DFT results

Compound & Symmetry & System & Functional & Remark & Result \\
\hline
Cd5B3O9F & Cm & neutral O vacancy (site 1 of 5), 36-atom cell & r2SCAN meta-GGA & - & computed widest gap near the Fermi level 2.072 eV; computed gap between filled and empty levels 2.072 eV \\
AuYSi & - & film, in (001) orientation,, about 12 Å thick (on the ordered crystal's own axes), with Gd for the outermost Y & DFT (PBEsol) & - & mean distance to the nearest neighbour 2.690 Å; height between the outermost atoms 10.55 Å; distance from a replaced site to the nearest atom of the rest of the film 2.946 Å \\
Pb2AlNaO6 & R3, No. 146 & Li replacing Na (LiNa), 1 in 4 & r2SCAN meta-GGA & - & computed widest gap near the Fermi level 1.044 eV; computed gap between filled and empty levels 1.044 eV \\
MgCaSb & I4/mmm, No. 139 & - & HISS & - & computed band gap 0.00 eV \\
Ca2MnN3 & P-1 & - & BEEF-vdW & - & net magnetic moment 0.15 μB/atom \\
Li3BrI2 & Imm2, No. 44 & Se replacing I (SeI), 1 in 18 & HSE06 hybrid DFT & - & lattice constant a 4.346 Å; lattice constant b 13.21 Å; lattice constant c 6.235 Å; mean distance from the doped site to its 4 nearest neighbours 2.638 Å; change in volume per atom -0.876 % \\
NaCs2AsBr6 & Fm-3m, No. 225 & neutral H in an interstitial position (H(i)), 30-atom cell & DFT (PBEsol) & - & largest shift of a host atom 0.575 Å \\
ordered Hg0.2Zn0.8Se0.2Te0.8(11-20) & R3m, No. 160 & 8.6 Å film & HSE06 hybrid DFT & - & surface energy 0.19 J/m2 \\
SnGe11 & Pm, No. 6 & neutral missing Ge atom (VGe) (site 4 of 11), 24-atom cell & r2SCAN meta-GGA & doubtful: a label or description may not fit the structure that was computed & density of states within about 0.4 eV of the Fermi level 0.159 states/eV per atom \\
Al4Zn3Ba & P4/mmm, No. 123 & - & HSE06 hybrid DFT & - & density of states within about 0.4 eV of the Fermi level 0.295 states/eV per atom \\
Bi3SbGe2O10 & P1, No. 1 & - & evGW@r2SCAN & - & computed band gap 4.07 eV \\
Y3Sb2Te & - & (10-10) film, about 11 Å thick ({211} on the underlying cubic axes), with Lu for the outermost Y & vdW-DF-cx & - & work function 3.66 eV \\
Zn6VTi & P-6m2, No. 187 & neutral missing Zn atom (Va(Zn)) (site 2 of 2), 24-atom cell, from the pure elements & DFT (PBEsol) & doubtful & formation energy 1.59 eV \\
In2PdLa3Mg3(10-10) & P-62m, No. 189 & 19.8 Å film & r2SCAN+SOC & doubtful: it includes the strain energy of another functional's geometry & surface energy 1.03 J/m2 \\
SnPbSe2(11-20) & R-3m, No. 166 & 6.4 Å film & DFT (PBEsol) & - & surface energy 0.54 J/m2 \\
NbTi2Ge6(0 0 1) & C222, No. 21 & 6.7 Å film & DFT (PBEsol) & - & density of states within about 0.2 eV of the Fermi level 1.060 states/eV per atom \\
Sr4PoS3 & Pm-3m & - & HSE06 hybrid DFT & - & computed band gap 2.97 eV \\
LaPt2Ga & P63/mmc & - & DFT-LDA & - & computed band gap 0.00 eV \\
Cr23C6 & Fm-3m, No. 225 & - & WC & - & density of states within about 0.4 eV of the Fermi level 0.844 states/eV per atom \\
CaRhBi2 & P4/nmm & Pb substituting for Bi (8-fold site), 1 in 16 & rev-vdW-DF2 & - & density of states within about 0.4 eV of the Fermi level 0.593 states/eV per atom \\
B11 AgTi & P4/nmm, No. 129 & Cd replacing Ti (CdTi), 1 in 16 & PET-MAD-S 1.6 (machine-learned potential) & - & substitution energy 0.63 eV \\
VNbTi & P4/nmm, No. 129 & - & r2SCAN+rVV10 & - & volume 16.0 Å³/atom \\
Ti4CuAl3 & R3m & (11-20) surface, 5.7 Å film & r2SCAN meta-GGA & doubtful: the cells may differ in a second way, such as a distortion that only some of them made, so their differences needn't come from the stated change & density of states within about 0.2 eV of the Fermi level 0.785 states/eV per atom \\
ordered InP0.25As0.25Sb0.5 & I-42m, No. 121 & neutral As interstitial (As(i)), 32-atom cell & HSE06 hybrid DFT & - & computed gap between filled and empty levels 0.000 eV \\